Computed values

amorphous InGaZnO4 (cooled at 270 K/ps), O atom (bonded to 1 In and 2 Ga; 3.24 Å from the defect) at interstitial H (charge +1; as a hydroxyl; nearest metals Zn at 2.4 Å, In at 2.6 Å, Ga at 2.6 Å, In at 2.8 Å and In at 2.9 Å) | LAK on r²SCAN geometries (remark: such values missed their lab check; a learned potential made the glass) | quadrupole coupling C_Q of ¹⁷O: 3.50 MHz